Simulation summary

Calculations on Ru5Ir4 (No. 139) with DFT-r2SCAN yield a shear modulus of 238 GPa and a Young's modulus of 584 GPa.

Calculations on CsSbF6 (R-3) with DFT-r2SCAN yield a shear modulus of 7 GPa and a Young's modulus of 18 GPa.

Calculations on NaSnSbTe3 (No. 12) with r²SCAN+rVV10 yield a shear modulus of 23 GPa and a Young's modulus of 58 GPa.

With r²SCAN+rVV10, we obtain for Ca3As4 (No. 43) a shear modulus of 30 GPa and a Young's modulus of 75 GPa.

With DFT-PBEsol, we obtain for Hf4Sn2CN (No. 164) a shear modulus of 91 GPa and a Young's modulus of 229 GPa.

With r²SCAN+U, we obtain for CaZnGeO4 (No. 62) a shear modulus of 45 GPa and a Young's modulus of 119 GPa.

Calculations on RbBaAg2Te4 (No. 107) with DFT-r2SCAN yield a shear modulus of 14 GPa and a Young's modulus of 37 GPa.

Calculations on KScO2 (No. 166) with r²SCAN+rVV10 yield a shear modulus of 72 GPa and a Young's modulus of 178 GPa.